HSE06 ΔSCF on r2SCAN+rVV10 geometries gives an N atom (in C4H12N2Sn; bonded to 2 C and Sn) of the adsorbed product of the step O-Sn(NMe2)3* + H → O-Sn(NMe2)2* + HNMe2 (earlier: Sn(NMe2)4 binds at O-H and loses NMe2 as HNMe2) on silanol-terminated SiO2 (α-cristobalite, (101) face) with 4.9 single ≡Si–OH sites per nm² (θ = 0.61 nm⁻²) (remark: its lab check passed, but had no case like this; the product may have lower forms; about the mean of a spin-split line) a core-level N 1s binding energy (from the vacuum level of the adsorbate-free surface, calibrated to one measured line) of 403.57 eV.
r2SCAN + SOC predicts that LaPdIn2 (Cmcm) (r²SCAN meta-GGA geometry, axes labelled b, c, a from longest to shortest) has a ballistic conductance per area (across the (001) plane) of 0.381 ×10¹⁵ S/m², a ballistic conductance per area (across the (100) plane) of 0.398 ×10¹⁵ S/m², a ballistic conductance per area (across the (010) plane) of 0.390 ×10¹⁵ S/m², a ballistic conductance per area (across the (110) plane) of 0.411 ×10¹⁵ S/m², a ballistic conductance per area (across the (101) plane) of 0.407 ×10¹⁵ S/m² and a ballistic conductance per area (across the (011) plane) of 0.418 ×10¹⁵ S/m².
r2SCAN-D4//ωB97X-D3(BJ) gives the gas-phase electron-impact dissociative ionization e + Al(CF3)Cl → Al(CF3)⁺ + Cl + 2e (remark: not checked against measurements) a thermochemical threshold energy at 0 K of 12.18 eV.
optB88-vdW//rev-vdW-DF2 predicts that the surface reaction C2H5* → CH3CH* + H* on the Ni-terminated δ-Ni2Si(100) surface (axes b < a < c) (remark: not checked against measurements) has a reaction energy (each species adsorbed separately) of 0.38 eV.
optB88-vdW//r2SCAN+rVV10 predicts that the reaction BuSH → SBu* + H* (by S-H scission; BuSH = butanethiol) on bare C54-TiSi2(001) (1.57 nm² cell) (remark: not checked against measurements; the slab has a lower form) has a reaction energy (from the separated reactants to the adsorbed products) of -2.14 eV.
DFT-HSE06 predicts that an unsaturated bond on a Ge atom bonded to three other Ge atoms, close to the interface of HfO2 on Ge(001) (0.4 Å into the Ge from interface 1, the upper (001) face of Ge against HfO2, Fermi level at the VBM of Ge, against H2 molecules) (remark: one site in one model; a nearby site is lower; a lower state of another sort isn't counted; not checked against measurements) has a formation energy from the H-passivated site (charge +1) of 0.78 eV.
PBEsol ΔSCF on r2SCAN+rVV10 geometries predicts that a C atom (bonded to 3 H and N; C-N 1.46 Å) of intact adsorbed Hf(NMe2)4 on clean monoclinic ZrO2(-111) slab (θ = 0.75 nm⁻²) (remark: its lab check passed, but had no case like this) has a core-level C 1s binding energy (from the vacuum level of the adsorbate-free surface, calibrated to one measured line) of 290.60 eV.
HSE06 on r2SCAN geometries predicts that an O atom (bonded to 1 In and 2 Ga; 3.80 Å from the defect) at an O vacancy holding one H (charge -1; as H on metal; the missing O was bonded to 1 In, 1 Ga and 1 Zn; nearest metals In at 2.2 Å, In at 2.6 Å, Ga at 3.3 Å, Zn at 3.6 Å and Ga at 3.8 Å) in amorphous phase of In-Ga-Zn-O with 2:1:1 cation stoichiometry (remark: such values missed their lab check; a learned potential made the glass; it may ionize in a larger cell; metals trap two of the electrons, and in HSE06 such forms are almost never as stable as charge +1; includes a lasting rearrangement of the glass) has a quadrupole coupling C_Q of ¹⁷O of 6.05 MHz.